ordered Sr0.5Ca0.5HfO3 [P4/mmm, #123] was studied in DFT (PBE), where its mean electron mass equals 0.50 electron masses. In experiments on CsI (CsCl type, Pm-3m) at ambient pressure, the electron mass is 0.42 m_e (band mass, not polaron mass). CsCl-type CsI [Pm-3m] (at 4 GPa) was studied in PBEsol+D3(BJ), where its mean electron mass equals 0.40 electron masses. Within DFT-LDA, Ge2 Mg1 O5 Zr1 [P3m1, #156] is found to have a mean electron mass of 0.70 electron masses. ordered Hg0.5Zn0.5S [P3m1, #156] was studied in PBE+D4, where its mean electron mass equals 0.06 electron masses. Within DFT (r2SCAN), ordered Ba0.5Sr0.5TiO3 [P4/mmm, #123] (cell parameters taken from BaSrHf2O6) is found to have a mean electron mass of 0.70 electron masses. ordered Mg0.5Zn0.5Si0.5Ge0.5O3 [R3, #146] (+1% strain along the [0001] axis, no transverse cell relaxation) was studied in DFT (PBE), where its mean electron mass equals 0.32 electron masses. Within DFT (r2SCAN), ScInO3 [R32] (+1% biaxial strain in the (0001) plane) is found to have a mean electron mass of 0.37 electron masses. Hf1 Pt1 S4 [P2/m, #10] (+0.8% [001] uniaxial strain) was studied in PBE+D3(BJ), where its mean electron mass equals 0.43 electron masses. Ga4Al2P3Sb3 [P-4m2] (-2.4% uniaxial strain along [110]) was studied in GLLB-SC, where its mean electron mass equals 0.09 electron masses. Ba2 O9 Sr1 Ti3 [Pmm2, #25] was studied in DFT (PBEsol) (remark: doubtful: the cell's symmetry or starting geometry may have kept it from a lower structure), where its mean electron mass equals 0.61 electron masses. Within DFT (PBEsol), PbHgZnS3 [P3m1] (remark: doubtful) is found to have a mean electron mass of 0.16 electron masses. Within DFT (PBEsol), Bi1 Mg1 Sb1 Se4 [C2/m, #12] (-1% [100] uniaxial strain) (remark: doubtful: the differences between the cells may be largely numerical noise or rounding) is found to have a mean electron mass of 0.28 electron masses. GaAl2N3 [P63mc] was studied in AM05, where its mean electron mass equals 0.26 electron masses. Within DFT (r2SCAN), Zn2Al2O5 [P63/mmc] (at 8 GPa) is found to have a mean electron mass of 0.35 electron masses. Within DFT-LDA, ScGa2AlO6 [R3] (-0.75% biaxial strain in the (0001) plane) is found to have a mean electron mass of 0.40 electron masses. PbH2GeO4 [I-42d] (at 6 GPa) was studied in DFT (PBEsol), where its mean electron mass equals 2.01 electron masses.